DFT results

r²SCAN gives substitutional Zn on the Al site in rhombohedral ScAlO3 (scandium aluminate) (space group R32, #155) (1 in 8) an a of 5.091 Å, a cell length c of 13.68 Å, a mean dopant-site bond length (CN = 6) of 2.095 Å and a ΔV/V (per-atom volumes) of 1.345 %.
GGA-PBE predicts that a monoclinic Ag2 Cu1 Sn1(010) slab (space group P21/m, #11) (9.1 Å film) has an electron work function of 4.38 eV.
MACE-MPA-0 (machine-learned potential) gives hexagonal Fe3 Mn3 P2 Sb1 (space group P-6, #174) a bulk modulus of 126 GPa.
rSCAN predicts that Zr2Ni (space group I4/mcm) (under +1.2% of biaxial strain in the (001) plane) has an electronic density of states near the Fermi level (within about 0.4 eV) of 1.046 states/eV per atom.